DFT results

Q: What does r2SCAN give for C solutes at the asymmetric Σ75 52.2° (3 -4 0)/(2 -11 10) interface in fcc Rh (lowest arrangement found, 5.54 solute atoms per nm²) (remark: the solute changed the boundary's structure; a lower structure may exist)?
A: The closest C-Rh approach is 1.94 Å, the average Bader charge of the C solute atoms is -0.54 e and the average Voronoi volume per C solute atom is 9.9 Å3.